DFT results

fluorinated monoclinic ZrO2(-111), with 18.0 F per nm², reaction Zr* + 4 F* + TMEDA(g) → Zr vacancy + ZrF4(TMEDA)(g) (TMEDA = tetramethylethylenediamine) at a top Zr atom (originally bonded to 6 F; already out on the surface, 6.4 Å from its lattice site), in a rebuilt form of the surface, 1.33 nm² cell by r²SCAN+rVV10 (remark: not checked against measurements; the surface has many rebuilt forms, and lower ones may exist; the surface is metastable, as it has a lower form) → total reaction energy per atom removed 0.49 eV
Zr(MeCp)(CH3) adsorbed on Si-terminated ZrSi2(021) (axes c < a < b) by rev-vdW-DF2 (remark: this method missed its lab check) → formation energy, ΔE_form, using solid Zr, CH₄ gas and H₂ gas as references 3.91 eV
gas-phase ion-pair formation e⁻ + SiF(NMe2) → SiF⁻ + NMe2⁺ (rearranged) + e⁻ by ωB97M-V//ωB97X-D3(BJ) (remark: not checked against measurements) → Eth (thermochemical, 0 K) 9.22 eV
bare (-111) surface of monoclinic HfO₂, Cl atom (in Cl3Si; bonded to Si, and to Hf of the surface; Cl-Si 2.22 Å, Cl-surface Hf 2.67 Å) of the adsorbed product of the step SiCl3* → SiCl2* + Cl* (earlier: Si2Cl6 dissociates at its bond to SiCl3; SiCl3 = trichlorosilyl), adsorbate coverage of 0.76 per nm² by r²SCAN ΔSCF on r²SCAN+rVV10 geometries (remark: its lab check passed, but had no case like this; the product may have lower forms) → EB(Cl 2p3/2) (adsorbate-free surface E_vac = 0, calibrated to one experimental line) 204.70 eV
amorphous In-Zn oxide (In:Zn = 2:1), O atom (bonded to 3 In and 1 Zn; 2.59 Å from the defect) at interstitial H (charge +1; as a hydroxyl; nearest metals Zn at 2.4 Å, In at 2.8 Å, In at 2.8 Å, In at 2.9 Å and In at 3.2 Å) by LAK on r²SCAN geometries (remark: such values missed their lab check; a learned potential made the glass) → ¹⁷O C_Q 3.37 MHz
monoclinic ZrO₂, Ge_Zr-V_O pair, charge +1, spin 1/2, on the O site with 3 Zr at a mean 2.09 Å, about C1 symmetry, nucleus: O with 1 Ge at 1.87 Å and 3 Zr at 2.19 to 2.34 Å, 1.87 Å from the atom with the most spin by HSE06 (remark: this charge is never the stable one) → isotropic hyperfine interaction with the oxygen-17 nucleus -11.9 MHz, anisotropic ¹⁷O hyperfine coupling constant b (A∥ = a + 2b) -4.22 MHz, oxygen-17 quadrupole coupling constant (QCC) -4.08 MHz, quadrupole asymmetry parameter 0.23, spin density integrated over the atom's Voronoi cell 0.024 electrons, atomic s spin population ρs (PAW sphere) 0.001 electrons
RuSi (space group Pm-3m), Irᵢ by r²SCAN (remark: not checked against measurements; it pushes an atom of Ru off its site) → E_sol(Ir) vs. bulk Ir 7.63 eV
SiH₂OC(CF₃)(CHC(CF₃)(O))* → hfac* + SiH₂* on Ir(100), hfac: hexafluoroacetylacetonate by harmonic transition-state theory on r²SCAN+rVV10//rev-vdW-DF2 (remark: the same calculation in rev-vdW-DF2 missed its lab check on barriers; the saddle is mainly another motion than the bond's breaking; further bonds break past the saddle) → log10 kf(200 °C) in s⁻¹ 10.5, log10 kf(300 °C) in s⁻¹ 11.0, log10 kf(400 °C) in s⁻¹ 11.3, log10 of the backward rate constant in site⁻¹ s⁻¹ at 300 °C and unit coverages 8.3
polar orthorhombic (Pca21) HfO₂ with Si on 3.12% of the cation sites and Sn on 3.12% of the cation sites, zero stress, single Hf₃₀SiSnO₆₄ SQS cell, homogeneous polarization switching with polar and spacer layers interchanged by PBEsol (remark: the same calculation in r2SCAN+rVV10 missed its lab check; another path to the same state is lower; real films switch at far lower fields) → intrinsic switching field from the maximum slope of the energy path, forward 11.5 MV/cm, intrinsic coercive field from the maximum slope of the switching path, backward 10.5 MV/cm
amorphous gallium zinc oxide with an atomic Ga:Zn ratio of 1:1, O atom (bonded to 2 Ga and 1 Zn at 1.81 to 1.95 Å) (the higher in coupling of 2 such), pristine, quenched model 7 by HSE06 on r²SCAN geometries (remark: such values missed their lab check; a learned potential made the glass) → ¹⁷O C_Q 5.44 MHz
cubic Y₂O₃, Hᵢ-Oᵢ pair, 0 charge state, S = 1/2, symmetry close to C1 by PBEsol on HSE06 geometries (remark: this charge is never the stable one) → net unpaired spin on all hydrogen atoms combined 0.00 electrons, net unpaired spin on all oxygen atoms combined 0.99 electrons, net unpaired spin on all yttrium atoms combined 0.00 electrons
amorphous gallium zinc oxide with an atomic Ga:Zn ratio of 5:1, Ga atom (bonded to 4 O; 3.56 Å from the defect) at interstitial H (charge +1; as a hydroxyl; nearest metals Ga at 2.4 Å, Ga at 2.4 Å, Ga at 2.6 Å, Zn at 2.7 Å and Zn at 3.1 Å) by HSE06 on r²SCAN geometries (remark: such values missed their lab check; a learned potential made the glass) → ⁷¹Ga quadrupolar coupling constant C_Q 21.5 MHz
glassy AlOF, ligand transfer F* + Zn(C2H5)2 → C2H5* + ZnF(C2H5), which hands C2H5 to a top Al atom (originally bonded to 4 F and 2 O), 1.39 nm² supercell by rev-vdW-DF2//r²SCAN+rVV10 (remark: not checked against measurements; one site of one small amorphous model; the starting site has a lower form) → energy of adsorption before the reaction step (negative if bound) -0.51 eV, ΔE_rxn (separated reactants → adsorbed products, before desorption) 0.29 eV, ΔE (separated reactants → separated products, most stable surface structure found) 1.06 eV
SrF₂ (111) surface, reaction Sr* + F* + Ga(NMe2)3(g) → Sr(NMe2)* + GaF(NMe2)2(g) at a top Sr atom (originally bonded to 7 F), 1.29 nm² supercell by HSE06-D3(BJ)//r²SCAN+rVV10 (remark: not checked against measurements) → ΔE_uptake of the ligand 1.41 eV
amorphous In-Zn oxide (In:Zn = 1:1), O atom (bonded to 3 In and 1 Zn at 1.98 to 2.48 Å), defect-free, quenched sample 7 by HSE06 on r²SCAN geometries (remark: such values missed their lab check; a learned potential made the glass) → ¹⁷O C_Q -1.61 MHz
rhombohedral BaTiO₃, Na_Ba by HSE06 (remark: the host's gap is unsure; not checked against measurements) → charge-state transition level (+/-) referenced to the VBM 0.84 eV, charge-state transition level (+/-) under the CBM 3.32 eV